Calculated properties

r2SCAN gives interstitial Hf in monoclinic HfO2 in P21/c (net spin 1 μB at charge +1 and 0 μB at charge 0, in a metastable form at charge 0) (remark: the host also self-traps holes; such energies were too low in their lab check) a vertical emission energy for recombination of a valence band hole with the defect in charge state 0 of 3.13 eV.